Computed values

r2SCAN+D3(BJ)+SOC gives Mo3B2 in P4/mbm, tetragonal a DOS near E_F (about ±0.2 eV) of 0.458 states/eV per atom.

DFT-PBEsol gives MgCuTe2 in Amm2 a volumetric mass density of 6.045 g cm⁻³, an avg. NN distance r_NN of 2.737 angstrom, an a of 5.087 angstrom, a b of 5.452 angstrom, a c of 6.795 angstrom and an average Cu-site bond length (7 nearest neighbors) of 2.846 angstrom.

DFT (r2SCAN) predicts that Na2LiBrI2 in Cmcm, orthorhombic has a volumetric mass density of 3.644 g cm⁻³, an avg. NN distance r_NN of 2.956 angstrom, an a of 6.176 angstrom, a b of 18.48 angstrom, a c of 6.174 angstrom and an average distance from Na to its 6 nearest neighbors of 3.106 angstrom.

GFN1-xTB (tight binding) gives 4H-SiC in P63mc (+3% biaxial strain in the (10-10) plane, other dimensions held) an E_strained − E_unstrained of 30.28 meV/atom and an avg. in-plane stress (+ = tension) of 13.46 GPa.

DFT (r2SCAN) predicts that Ba2BiNbO6 in R-3, rhombohedral ((0001) plane strained biaxially by +1%) (remark: without LO-TO splitting) has a highest-frequency Γ mode without LO–TO splitting of 740 cm^-1.

MACE-MPA-0 (machine-learned potential) predicts that La2Ru4ZnGe3 in P-4m2 (remark: without LO-TO splitting) has a highest-frequency Γ mode without LO–TO splitting of 230 cm^-1.

WC gives Ca2AsCl in P4/mmm, tetragonal a ΔH_f of -1.67 eV atom⁻¹.

DD-r2SCANH gives MgLi2SnTe4 in I-4 (at 1 GPa) a calculated minimum direct band gap of 2.670 eV.

SevenNet-0 (machine-learned potential) gives TaVC in P31m, trigonal a ΔH_f of -0.54 eV atom⁻¹.

r2SCAN50 gives In3PAsN in Imm2 a calculated minimum direct band gap of 2.060 eV.

DFT-PBEsol predicts that MgTe in F-43m, cubic (uniaxial strain ε = +1.2% along [110]) has an E_strained − E_unstrained of 0.427 meV/atom and a σ (uniaxial, tension positive) of 0.388 GPa.

DFT-PBEsol predicts that D022 VPt3 ((100) plane strained biaxially by +1%) (remark: without LO-TO splitting) has a highest-frequency Γ mode without LO–TO splitting of 180 cm^-1.